PbPdO₂ [No. 74] by HSE06+D3 -> theoretical Eg 0.85 eV
CaIn₂Te₄ [No. 97] by hybrid DFT (HSE06) -> theoretical Eg 1.37 eV